* ordered Hf1.5Zr0.5Rh (P4/mmm, No. 123), neutral Zr antisite on the Hf site (Zr_Hf) (13-fold site), 24-atom cell: vdW-DF3-opt1 mean density of states in a window of roughly ±0.4 eV centred on EF 0.853 states/eV per atom
* CaCu2P2 (I4/mmm, No. 139), neutral Ca vacancy (V_Ca), 25-atom cell: DFT-LDA mean density of states in a window of roughly ±0.4 eV centred on EF 0.198 states/eV per atom
* double perovskite Ca2CoTeO6, (010) surface plane, 11.2 Å film: r2SCAN meta-GGA largest atomic spin magnetic moment 2.862 μ_B
* orthorhombic SrSnO3 (Pnma, No. 62), Cr replacing Sn (Cr_Sn), 1 in 8: r²SCANh computed energy gap between occupied and unoccupied states 2.005 eV, total magnetic moment per cell 2 μ_B, largest atomic spin magnetic moment 1.815 μ_B
* Li2TeI6, neutral Li vacancy (V_Li) in a sheet, 63-atom cell: r2SCAN meta-GGA total magnetic moment per cell 1 μ_B, largest atomic spin magnetic moment 0.056 μ_B
* La3N2S (P-3m1, No. 164), (11-20) surface plane, 3.8 Å film: HSE06 hybrid DFT computed band gap 0.00 eV
* RuRhCoAl3 (P3m1, No. 156), (11-20) surface plane, 8.3 Å film: r2SCAN meta-GGA mean density of states in a window of roughly ±0.2 eV centred on EF 0.542 states/eV per atom
* In5As2Sb3 (Cm): r²SCAN+rVV10 (remark: doubtful: it includes the strain energy of another functional's geometry) enthalpy of formation -0.25 eV atom⁻¹
* In2Ga6AsPBi6 (Imm2, No. 44): HSE06 hybrid DFT computed band gap 0.00 eV
* In3GaAl3P7 (Cm, No. 8), neutral P vacancy (V_P) (site 7 of 7), 42-atom cell: SOGGA (remark: doubtful: the moment doesn't fit the electron count, so bands are partly filled on this k-mesh) total magnetic moment per cell 0.625 μ_B, largest atomic spin magnetic moment 0.053 μ_B
* SrLu2F8 (C2/m): HSE06 hybrid DFT enthalpy of formation -4.21 eV atom⁻¹
* HfZrAsP (P63mc), Nb substituting for Zr, 1 in 8: OFR2 (remark: doubtful: it includes the strain energy of another functional's geometry) substitution energy 1.39 eV
* florenskyite (TiFeP): HSE06 hybrid DFT mean density of states in a window of roughly ±0.4 eV centred on EF 0.488 states/eV per atom
* Pd4AuSn (C2/m, No. 12): r²SCAN+D3(BJ)+SOC enthalpy of formation -0.36 eV atom⁻¹
* YbCrO3 (Pnma), neutral Li interstitial, 40-atom cell, from the pure elements: r2SCAN meta-GGA (remark: doubtful: it includes the strain energy of another functional's geometry) E_form 1.89 eV
* YbNiGa (Pnma, No. 62), (001) surface plane, 14.7 Å film: HSE06 hybrid DFT work function 2.51 eV
* orthorhombic InS, Bi replacing In (Bi_In), 6.25% Bi: DFT (PBEsol) computed energy gap between occupied and unoccupied states 0.059 eV
* Mn3Si2 (R-3m, No. 166): DFT-LDA net spin moment 0.78 μ_B/atom
* CrPt5 (P4/mmm, No. 123), (110) surface plane, 7.7 Å film: DFT (PBEsol) (remark: doubtful) avg. NN distance rNN 2.632 Å, slab thickness between the outermost nuclei 5.780 Å, shortest interatomic distance 2.559 Å
* VCo4Al5 (P4/mmm), (110) surface, 7.9 Å film: r²SCAN+rVV10 work function 4.82 eV
* LaUAs2 (P4/mmm), (110) surface, 11.8 Å film: PBEsol+D3(BJ) (remark: doubtful: it includes the strain energy of another functional's geometry) surface energy γ 1.28 J/m^2
* Ca2VN3 (Cmc21), Ta substituting for V, 1 in 6: r²SCAN+rVV10 computed maximum gap around the Fermi energy 2.242 eV, computed energy gap between occupied and unoccupied states 2.242 eV
* Ti4Nb4Rh (I4/mmm, No. 139), (110) surface plane, 13.6 Å film: rev-vdW-DF2 work function 4.89 eV
* Hf2C (R-3m, No. 166): mBEEF mean density of states in a window of roughly ±0.2 eV centred on EF 0.570 states/eV per atom, Fermi velocity averaged over the Fermi surface 3.931 10⁵ m/s